DFT results

According to r²SCAN+rVV10, the reaction Si-CH3 + CH3OH → Si-OCH3 + CH4 of one molecule with one Si-CH3 bond in Si36N22C28H54 model of a-SiCN:H at 39 at% H (at the saddle point for one representative bond, initial d(Si–C) = 1.86 Å, attacked Si bound to 3 N + 1 C, leaving C to 3 H + 1 Si, initial angles to the bond at C = 109°, 112°, 113°) (remark: the glass is a bond-switching model) has a Bader effective charge of the Si being attacked of 3.04 e, a Bader charge of the leaving carbon of -0.59 e, a Bader charge on the O atom of the molecule of -1.28 e and a net atomic charge of the transferred H from Bader analysis of 0.48 e.
According to r²SCAN+rVV10, the reaction Si-H + H2 → Si-H + H2 of one molecule with one Si-H bond in hydrogenated amorphous silicon carbide (a-SiC:H, 42 at.% H, Si40C44H60 cell) (at one 1.48 Å bond picked as typical, with the attacked Si bonded to H at 1.48, C at 1.84, C at 1.88 and C at 1.95 Å, and the leaving H to 1 Si, at the transition state) (remark: the glass is a bond-switching model; other bonds change too) has a Bader effective charge of the Si being attacked of 2.74 e, a Bader charge of the leaving hydrogen of -0.33 e, a Bader charge on the attacking H atom of the molecule of -0.53 e and a net atomic charge of the transferred H from Bader analysis of 0.06 e.
According to r²SCAN+rVV10, the reaction Si-H + CH3OH → Si-OCH3 + H2 of one molecule with one Si-H bond in hydrogenated amorphous silicon nitride (SiN:H) with 20% H (modelled as Si44N62H26) (at one 1.49 Å bond picked for a low product, with the attacked Si bonded to 1 H and 3 N, and the leaving H to 1 Si, in the product) (remark: the glass is a bond-switching model) has a Bader effective charge of the Si being attacked of 3.11 e and a Bader charge on the O atom of the molecule of -1.41 e.
At the r²SCAN+rVV10 level, the reaction Si-C + NH3 → Si-NH2 + H-C of one molecule with one Si-C bond in amorphous Si40O40N18C10H14 cell representing SiOCN with 11 at.% H (at one 1.98 Å bond picked for a low transition state and for a low product, with the attacked Si bonded to 2 O, 1 N and 1 C, and the leaving C to 2 H and 2 Si at angles of 97°, 109° and 140° to the bond, with the molecule beside it, before it reacts) (remark: the glass is a bond-switching model; other bonds change too) shows a Bader effective charge of the Si being attacked of 3.02 e, a Bader charge of the leaving carbon of -1.32 e, a Bader charge on the N atom of the molecule of -1.39 e and a net atomic charge of the transferred H from Bader analysis of 0.47 e.
According to r²SCAN+rVV10, the reaction Si-CH3 + HBr → Si-Br + CH4 of one molecule with one Si-CH3 bond in organosilicate glass (SiCOH) with two methyl groups to three Si (modelled as Si27C18O45H54) (at one 1.85 Å bond picked for a low product, with the attacked Si bonded to 3 O and 1 C, and the leaving C to 3 H and 1 Si at angles of 111°, 111° and 111° to the bond, in the product) (remark: the glass is a bond-switching model) has a Bader effective charge of the Si being attacked of 3.16 e and a Bader charge on the Br atom of the molecule of -0.72 e.
According to r²SCAN+rVV10, the reaction Si-N + HF → Si-F + H-N of one molecule with one Si-N bond in silicon-rich hydrogenated amorphous silicon nitride (SiN:H) with 13% H (modelled as Si52N56H16) (at one 1.85 Å bond picked for a low transition state, with the attacked Si bonded to 4 N, and the leaving N to 3 Si at angles of 110° and 131° to the bond, in the product) (remark: the glass is a bond-switching model; the molecule splits at another bond first) has a Bader effective charge of the Si being attacked of 3.15 e, a Bader charge of the leaving nitrogen of -2.01 e, a Bader charge on the F atom of the molecule of -0.89 e and a net atomic charge of the transferred H from Bader analysis of 0.48 e.
At the r²SCAN+rVV10 level, the reaction Si-O + H2O → Si-OH + H-O of one molecule with one Si-O bond in densified a-SiO2 (at the top of the barrier, for one 1.62 Å bond picked for a low TS, first shell of attacked Si: 4 O, of leaving O: 2 Si, angle at that O: 138°) (remark: the glass is a bond-switching model) shows a Bader effective charge of the Si being attacked of 3.28 e, a Bader charge of the leaving oxygen of -1.53 e, a Bader charge on the O atom of the molecule of -1.43 e and a net atomic charge of the transferred H from Bader analysis of 0.65 e.
According to r²SCAN+rVV10, the reaction Si-O + HF → Si-F + H-O of one molecule with one Si-O bond in PSG with a 1:8 P:Si atomic ratio (modeled as Si32P4O74) (transition state for attack on a representative 1.62 Å Si–O bond, attacked Si coordinated by 4 O, leaving O by 2 Si at 148° to that bond) (remark: the glass is a bond-switching model) has a Bader effective charge of the Si being attacked of 3.27 e, a Bader charge of the leaving oxygen of -1.56 e, a Bader charge on the F atom of the molecule of -0.81 e and a net atomic charge of the transferred H from Bader analysis of 0.68 e.
According to r²SCAN+rVV10, the reaction Si-N + H2 → Si-H + H-N of one molecule with one Si-N bond in Si3N4 with an amorphous structure (in the pristine host without the molecule, for one 1.75 Å bond chosen as representative, with 4 N around the target Si and 3 Si around the leaving N, at 113° and 123° to the bond) (remark: a learned potential made the glass) has a Bader effective charge of the Si being attacked of 3.08 e and a Bader charge of the leaving nitrogen of -2.32 e.
At the r²SCAN+rVV10 level, the reaction Si-Si + NH3 → Si-NH2 + H-Si of one molecule with one Si-Si bond in non-crystalline SiOₓ of composition x = 1.5 (Si44O66 cell) (at one 2.42 Å bond picked for a low transition state, with the attacked Si bonded to 2 O and 2 Si, and the leaving Si to 2 O and 2 Si at angles of 101°, 105° and 125° to the bond, in the product) (remark: the glass is a bond-switching model) shows a Bader effective charge of the Si being attacked of 2.39 e, a Bader charge of the leaving silicon of 2.19 e, a Bader charge on the N atom of the molecule of -1.65 e and a net atomic charge of the transferred H from Bader analysis of -0.67 e.
At the r²SCAN+rVV10 level, the reaction Si-N + HBr → Si-Br + H-N of one molecule with one Si-N bond in Si2N2O with an amorphous structure (at one 1.73 Å bond picked for a low transition state, with the attacked Si bonded to 1 O and 3 N, and the leaving N to 3 Si at angles of 93° and 156° to the bond, with the molecule beside it, before it reacts) (remark: a learned potential made the glass) shows a Bader effective charge of the Si being attacked of 3.09 e, a Bader charge of the leaving nitrogen of -2.30 e, a Bader charge on the Br atom of the molecule of -0.27 e and a net atomic charge of the transferred H from Bader analysis of 0.21 e.
According to r²SCAN+rVV10, the reaction Si-O + HF → Si-F + H-O of one molecule with one Si-O bond in Si30B8O72 model of borosilicate glass with four B for every 15 Si (at one 1.63 Å bond picked for a low product, with the attacked Si bonded to 4 O, and the leaving O to 1 B and 1 Si at an angle of 137° to the bond, at the transition state) (remark: the glass is a bond-switching model) has a Bader effective charge of the Si being attacked of 3.27 e, a Bader charge of the leaving oxygen of -1.56 e, a Bader charge on the F atom of the molecule of -0.79 e and a net atomic charge of the transferred H from Bader analysis of 0.70 e.
According to r²SCAN+rVV10, the reaction Si-CH3 + NH3 → Si-NH2 + CH4 of one molecule with one Si-CH3 bond in Si22C22O33H66 model of organosilicate glass (SiCOH) with a methyl-to-silicon ratio of 1 (at one 1.84 Å bond picked for a low transition state, with the attacked Si bonded to 3 O and 1 C, and the leaving C to 3 H and 1 Si at angles of 111°, 111° and 112° to the bond, before the molecule comes) (remark: the glass is a bond-switching model) has a Bader effective charge of the Si being attacked of 3.14 e and a Bader charge of the leaving carbon of -0.73 e.
At the r²SCAN+rVV10 level, the reaction Si-O + HF → Si-F + H-O of one molecule with one Si-O bond in amorphous Zn2SiO4 (at one 1.64 Å bond picked for a low transition state, with the attacked Si bonded to 4 O, and the leaving O to 1 Si and 2 Zn at angles of 108° and 125° to the bond, at the transition state) (remark: a learned potential made the glass; other bonds change too; a higher saddle may lie on the way) shows a Bader effective charge of the Si being attacked of 3.23 e, a Bader charge of the leaving oxygen of -1.40 e, a Bader charge on the F atom of the molecule of -0.84 e and a net atomic charge of the transferred H from Bader analysis of 0.66 e.
According to r²SCAN+rVV10, the reaction Si-N + HF → Si-F + H-N of one molecule with one Si-N bond in Si46N32C26H28 model of a-SiCN:H at 21 at% H (at one 1.77 Å bond picked for a low transition state, with the attacked Si bonded to 1 H and 3 N, and the leaving N to 3 Si at angles of 113° and 116° to the bond, in the product) (remark: the glass is a bond-switching model) has a Bader effective charge of the Si being attacked of 3.04 e, a Bader charge of the leaving nitrogen of -1.95 e, a Bader charge on the F atom of the molecule of -0.88 e and a net atomic charge of the transferred H from Bader analysis of 0.42 e.
At the r²SCAN+rVV10 level, the reaction Si-C + H2O → Si-OH + H-C of one molecule with one Si-C bond in SiCO glass without hydrogen (carbon content 9 at.%, represented by Si42C10O64) (at one 1.89 Å bond picked as typical, with the attacked Si bonded to 3 O and 1 C, and the leaving C to 4 Si at angles of 107°, 114° and 117° to the bond, in the product) (remark: the glass is a bond-switching model) shows a Bader effective charge of the Si being attacked of 3.24 e, a Bader charge of the leaving carbon of -2.12 e, a Bader charge on the O atom of the molecule of -1.48 e and a net atomic charge of the transferred H from Bader analysis of 0.01 e.
At the r²SCAN+rVV10 level, the reaction Si-O + HF → Si-F + H-O of one molecule with one Si-O bond in amorphous Hf2Si2O5N2 (at one 1.59 Å bond picked as typical, with the attacked Si bonded to 2 O and 2 N, and the leaving O to 1 Si and 1 Hf at an angle of 171° to the bond, at the transition state) (remark: a learned potential made the glass; other bonds change too; the attacked bond doesn't fully break) shows a Bader effective charge of the Si being attacked of 3.18 e, a Bader charge of the leaving oxygen of -1.46 e, a Bader charge on the F atom of the molecule of -0.85 e and a net atomic charge of the transferred H from Bader analysis of 0.66 e.
At the r²SCAN+rVV10 level, the reaction Si-H + HF → Si-F + H2 of one molecule with one Si-H bond in hydrogenated amorphous Si network (H12Si108) in which 10% of the atoms are H (at one 1.5 Å bond picked as typical, with the attacked Si bonded to H at 1.50, Si at 2.35, Si at 2.36 and Si at 2.36 Å, and the leaving H to 1 Si, with the molecule beside it, before it reacts) (remark: a learned potential made the glass) shows a Bader effective charge of the Si being attacked of 0.68 e, a Bader charge of the leaving hydrogen of -0.63 e, a Bader charge on the F atom of the molecule of -0.82 e and a net atomic charge of the transferred H from Bader analysis of 0.68 e.
At the r²SCAN+rVV10 level, the reaction Si-OH + H2O → Si-OH + H2O of one molecule with one Si-OH bond in amorphous SiO2 with one OH group to six Si (modelled as Si36O75H6) (at one 1.61 Å bond picked as typical, with the attacked Si bonded to 4 O, and the leaving O to 1 H and 1 Si at an angle of 127° to the bond, before the molecule comes) (remark: the glass is a bond-switching model) shows a Bader effective charge of the Si being attacked of 3.26 e and a Bader charge of the leaving oxygen of -1.48 e.
At the r²SCAN+rVV10 level, the reaction Si-O + H2O → Si-OH + H-O of one molecule with one Si-O bond in amorphous Al2SiO5 (at one 1.66 Å bond picked as typical, with the attacked Si bonded to 4 O, and the leaving O to 1 Si and 2 Al at angles of 106° and 116° to the bond, in the product) (remark: a learned potential made the glass; other bonds change too; the attacked bond doesn't fully break) shows a Bader effective charge of the Si being attacked of 3.24 e, a Bader charge of the leaving oxygen of -1.52 e, a Bader charge on the O atom of the molecule of -1.48 e and a net atomic charge of the transferred H from Bader analysis of 0.67 e.
According to r²SCAN+rVV10, the reaction Si-CH3 + HF → Si-F + CH4 of one molecule with one Si-CH3 bond in organosilica glass (SiCOH) with Si:CH3 = 3:1 (model composition Si30C10O55H30) (pre-reactive complex, one typical scissile bond (1.84 Å), attack at Si bearing 3 O and 1 C, leaving-group C attached to 3 H and 1 Si at 111°, 111° and 111° to the scissile bond) (remark: the glass is a bond-switching model) has a Bader effective charge of the Si being attacked of 3.16 e, a Bader charge of the leaving carbon of -0.74 e, a Bader charge on the F atom of the molecule of -0.80 e and a net atomic charge of the transferred H from Bader analysis of 0.76 e.
According to r²SCAN+rVV10, the reaction Si-N + HF → Si-F + H-N of one molecule with one Si-N bond in amorphous SiBCN with 8% H (modelled as Si28B24N54C8H10) (at one 1.83 Å bond picked for a low product, with the attacked Si bonded to 3 N and 1 C, and the leaving N to 1 B and 2 Si at angles of 97° and 127° to the bond, with the molecule beside it, before it reacts) (remark: the glass is a bond-switching model) has a Bader effective charge of the Si being attacked of 3.00 e, a Bader charge of the leaving nitrogen of -2.27 e, a Bader charge on the F atom of the molecule of -0.79 e and a net atomic charge of the transferred H from Bader analysis of 0.72 e.
At the r²SCAN+rVV10 level, the reaction Si-O + H2 → Si-H + H-O of one molecule with one Si-O bond in fluorosilicate glass (SiOF) with 7% F (modelled as Si36F8O68) (at one 1.63 Å bond picked for a low product, with the attacked Si bonded to 4 O, and the leaving O to 2 Si at an angle of 123° to the bond, at the transition state) (remark: the glass is a bond-switching model) shows a Bader effective charge of the Si being attacked of 3.21 e, a Bader charge of the leaving oxygen of -1.53 e, a Bader charge on the attacking H atom of the molecule of -0.50 e and a net atomic charge of the transferred H from Bader analysis of 0.45 e.
At the r²SCAN+rVV10 level, the reaction Si-O + H2O → Si-OH + H-O of one molecule with one Si-O bond in amorphous CaMgSi2O6 (at one 1.7 Å bond picked for a low transition state, with the attacked Si bonded to 5 O, and the leaving O to 2 Si at an angle of 126° to the bond, at the transition state) (remark: a learned potential made the glass; other bonds change too) shows a Bader effective charge of the Si being attacked of 3.24 e, a Bader charge of the leaving oxygen of -1.55 e, a Bader charge on the O atom of the molecule of -1.38 e and a net atomic charge of the transferred H from Bader analysis of 0.64 e.